First-principles data

compound  space group  theory  remark  calculated band-gap energy [eV]
orthorhombic Sn₃Ca₂Sr₅N₂  Cmmm  HSE06  -  0.00
KSbO3  R-3  HSE06  -  4.64
triclinic C₁₇H₂₆N₂O₉  P1  HSE06  -  5.85
orthorhombic ZrMgBa₂S₅  Cmc2₁  r2SCAN+rVV10  -  1.41
Al3TiN4  Pm-3m  HSE06  -  0.00
orthorhombic VBeCsO₄  Pnma  HSE06  -  4.84
Re2O3(PO4)2  Pnma  HSE06  -  1.96
monoclinic HgCs₂GeS₄  C2  HSE06  -  3.14
C5H5O2N3  P21/m  HSE06  -  5.23
monoclinic ordered MnI₁.₅Cl₀.₅  C2/m  r2SCAN+U+rVV10  -  2.94
Na2PO2N  Cmc21  HSE06  -  5.30
monoclinic OsTlCsCl₆  C2  r2SCAN+rVV10  -  0.39
perovskite-type RbNbO3  Amm2  HSE06  -  3.76
orthorhombic SnPt₂Ca₂  Immm  r2SCAN  -  0.00
AuSc3N2  P63/mmc  r2SCAN  -  0.00
C12H8CdCl2N2  C2/c  HSE06  -  3.53
monoclinic AuAgSe  P2₁  r2SCAN+rVV10  -  0.00
cubic Mn₂₃Tm₆  Fm3̄m  r2SCAN  4f levels left out  0.00
triclinic C₁₆H₂₄O₆  P1̄  r2SCAN+rVV10  -  3.43
PaRu3Ga2  P-3m1  r2SCAN  -  0.00
triclinic CaPdO₅As  P1̄  HSE06  -  1.19
monoclinic Mn₂Ac₂S₅  C2/m  HSE06  -  2.01
monoclinic Zn₃AgSr₃  C2/m  r2SCAN  -  0.00
monoclinic CaI₂·2H₂O  C2/m  HSE06  -  5.15